ordered Zr0.25Ti0.75 (P63/mmc, #194)
functional: GGA-PBEsol
volume: 18.1 Å³ per atom